When SrAgZn2F8 in I-4, tetragonal is calculated with r2SCAN meta-GGA, the calculated electronic band gap is 0.55 eV. When HfGeSe3 in Pnma, orthorhombic is calculated with r2SCAN+rVV10, the calculated direct band gap with SOC is 0.94 eV.